Calculated properties

Co5Rh (space group C2/m) by r²SCAN -> avg. Bader vol. (Co) 10.9 Å^3, avg. Bader vol. (Rh) 15.3 Å^3
LaCo6Ga6 (space group No. 71) by r²SCAN -> avg. Bader vol. (La) 19.4 Å^3, avg. Bader vol. (Co) 13.0 Å^3, avg. Bader vol. (Ga) 15.0 Å^3
La3PdAl3Ge2 (space group No. 189) by r²SCAN -> DOS at the Fermi level 0.46 per eV per atom
CaRhGa5 (space group P4/mmm) by r²SCAN -> absorptive part of the interband relative permittivity at 0.5 eV 36, absorptive part of the interband relative permittivity at 0.75 eV 33, absorptive part of the interband relative permittivity at 1 eV 36, absorptive part of the interband relative permittivity at 1.25 eV 36, absorptive part of the interband relative permittivity at 1.5 eV 37, absorptive part of the interband relative permittivity at 2 eV 27
MnTa2O6 (manganese tantalate) (space group No. 136) by r2SCAN+U -> modulus of elasticity in shear 88.8 GPa, elastic modulus 231 GPa, Poisson coefficient 0.30, crystallographic density D_x 8.00 g/cm^3, inverse volume compressibility 194 GPa, universal anisotropy index A^U 1.3; vs experiment: MnTa2O6 (columbite, Pbcn): density 8.02 g/cm³ (X-ray density)
Ca3Zr2NbN6 (space group No. 12) by r²SCAN -> C11 394 GPa, C12 93.3 GPa, C13 81.6 GPa, C22 396 GPa, C23 82.5 GPa, C33 363 GPa
Sc5Ir4Si10 (space group No. 127) by r²SCAN -> ⟨q_Bader⟩(Sc) 1.61 e, ⟨q_Bader⟩(Ir) -2.52 e, ⟨q_Bader⟩(Si) 0.20 e
Na3CrRh2Se6 (space group No. 12) by r²SCAN -> average volume per atom 20.5 Å^3/atom
Au8Ga (space group No. 71) by r²SCAN -> C11 155 GPa, C12 144 GPa, C13 142 GPa, C22 169 GPa, C23 136 GPa, C33 153 GPa
Co5Si3 (space group No. 193) by r²SCAN -> absorptive part of the interband relative permittivity at 3 eV 11, absorptive part of the interband relative permittivity at 5 eV 7.7
LaPdIn2 (space group No. 63) by r²SCAN -> C11 121 GPa, C12 65.0 GPa, C13 73.2 GPa, C22 95.6 GPa, C23 55.2 GPa, C33 102 GPa
AcAlNpO6 (space group No. 149) by r2SCAN+U -> E above hull 19 meV atom⁻¹, crystallographic density D_x 7.46 g/cm^3
filled skutterudite CeOs4As12 by r²SCAN -> C11 294 GPa, C12 70.8 GPa, C44 89.6 GPa
Pd2VTe6 (space group No. 58) by r2SCAN+rVV10 -> nearest-neighbour Pd–Te distance 2.68 Å, nearest-neighbour V–Te distance 2.70 Å
TlMoHBr6 (space group C2) by r2SCAN+U+rVV10 -> mean energy of the filled hydrogen 1s states measured from the valence band edge -6.37 eV, electron occupation of the 4p subshell per bromine atom 5.3, mean energy of the filled bromine 4p states measured from the valence band edge -2.46 eV
InSeBr (space group C2/m) by r2SCAN+rVV10 shifted to the HSE06 gap -> zero-frequency electronic refractive index 2.27, high-frequency dielectric constant ε_∞ 5.17, refractive index at 589 nm 2.43, zero-frequency electronic birefringence Δn(0) 0.039, Δn(589 nm) 0.051, energy at which direct absorption first reaches 1 per micrometre 2.38 eV
Tl4AtCl3 (space group No. 65) by r2SCAN + SOC -> spin splitting ΔE_VB 0.00 meV, k-linear spin-splitting coefficient of the valence band 0.00 eV Å, spin-orbit-induced spin splitting in the conduction band 0.00 meV, conduction band spin splitting parameter α_c 0.00 eV Å
Ca3ZnAl4 (space group No. 59) by r²SCAN -> electron occupation of the 3d subshell per zinc atom 9.9, Zn 3d-band center vs. E_F (occupied states) -7.66 eV, electron occupation of the 3p subshell per aluminum atom 2.9, Al 3p-band center vs. E_F (occupied states) -2.30 eV
NiPt8Ga2 (space group No. 12) by r²SCAN -> nearest-neighbour Pt–Ga distance 2.53 Å, nearest-neighbour Ni–Pt distance 2.60 Å
Cd(NH3)2Cl2 (diamminecadmium chloride) (space group No. 12) by r2SCAN+rVV10 -> nearest-neighbour N–H distance 1.02 Å, nearest-neighbour Cd–N distance 2.25 Å, nearest-neighbour H–Cl distance 2.45 Å
CaNiCuSi (space group No. 160) by r²SCAN -> avg. Bader vol. (Ca) 14.5 Å^3, avg. Bader vol. (Ni) 17.6 Å^3, avg. Bader vol. (Cu) 17.2 Å^3, avg. Bader vol. (Si) 20.0 Å^3
Sr2Ni3IrGe4 (space group No. 115) by r²SCAN -> avg. Bader vol. (Sr) 16.9 Å^3, avg. Bader vol. (Ni) 15.2 Å^3, avg. Bader vol. (Ir) 22.7 Å^3, avg. Bader vol. (Ge) 18.2 Å^3
CPONCl2 (space group No. 14) by r2SCAN+rVV10 -> nearest-neighbour C–O distance 1.17 Å, nearest-neighbour C–N distance 1.21 Å, nearest-neighbour P–N distance 1.69 Å, nearest-neighbour P–Cl distance 2.07 Å
Rb2LiGaCl6 (space group P-3m1) by r2SCAN+rVV10 -> V_zz at the Rb nucleus 1.97 ×10²¹ V/m², EFG asymmetry parameter η at the Rb site 0.00, abs(C_Q) for Rb 6.36 MHz, highest Rb NQR frequency 3.18 MHz, V_zz at the Li nucleus 0.055 ×10²¹ V/m², EFG asymmetry parameter η at the Li site 0.00
Y2Ni3Ge4 (space group No. 64) by r²SCAN -> ΔH_f -0.63 eV per atom
Na3Mg2NpS6 (space group C2/m) by r²SCAN -> nearest-neighbour Np–S distance 2.62 Å, nearest-neighbour Mg–S distance 2.64 Å, nearest-neighbour Na–S distance 2.86 Å
SrPt2InGe (space group P4/nmm) by r²SCAN -> Sr 4d projected DOS at the Fermi level (states/eV per Sr atom) 0.46, Pt 5d projected DOS at the Fermi level (states/eV per Pt atom) 0.32, In 5s projected DOS at the Fermi level (states/eV per In atom) 0.054, In 5p projected DOS at the Fermi level (states/eV per In atom) 0.60, Ge 4s projected DOS at the Fermi level (states/eV per Ge atom) 0.062, Ge 4p projected DOS at the Fermi level (states/eV per Ge atom) 0.45
YSbF8 (space group No. 11) by HSE06 -> calculated band gap 6.17 eV
C9H7NaO7 (space group No. 2) by r2SCAN+rVV10 -> nearest-neighbour H–O distance 0.97 Å, nearest-neighbour H–C distance 1.08 Å, nearest-neighbour C–O distance 1.22 Å, nearest-neighbour C–C distance 1.39 Å, nearest-neighbour Na–O distance 2.32 Å
K2TlGa3I6 (space group No. 12) by r2SCAN+rVV10 -> E above hull 110 meV atom⁻¹, E_coh 2.64 eV per atom, crystallographic density D_x 4.49 g/cm^3, E_form (SOC) -0.776 eV per atom
In3Sn4Te8 (space group C2/m) by r2SCAN+rVV10 -> unscreened plasma frequency 2.78 eV, RMS Fermi velocity 5.00 ×10⁵ m/s, bulk resistivity × electron mean free path 35.4 ×10⁻¹⁶ Ω m², minimum plasma frequency 2.50 eV, plasma frequency along the direction where it is highest 2.99 eV, resistivity–mean free path product along the best axis 31.2 ×10⁻¹⁶ Ω m²
In2Nb3F9 (space group No. 12) by r²SCAN -> electron occupation of the 2p subshell per fluorine atom 5.5, mean energy of the filled fluorine 2p states measured from the valence band edge -6.69 eV